| Crystal | System | Functional | Quadrupole coupling eQVzz/h of ⁶⁹Ga [MHz] | Net spin on the atom (in its Voronoi cell) [electrons] |
|---|---|---|---|---|
| GaN (gallium nitride) | arsenic–manganese defect pair (As_N–Mn_Ga), charge -1, spin 5/2, about C3v symmetry, nucleus: Ga with 4 N at 1.95 to 1.96 Å, 4.64 Å from the atom with the most spin | r2SCAN on HSE06 geometries | 1.74 | 0.013 |
| beta-Ga₂O₃ | carbon–germanium defect pair (C_O–Ge_Ga), charge 0, spin 1/2, on the Ga site with 4 O at a mean 1.84 Å and the O site with 3 Ga at a mean 1.87 Å, about C1 symmetry, nucleus: Ga with 3 O at 1.85 to 1.90 Å and 1 C at 1.89 Å, 1.89 Å from the atom with the most spin | DD-PBE0 on HSE06 geometries | -38.5 | 0.009 |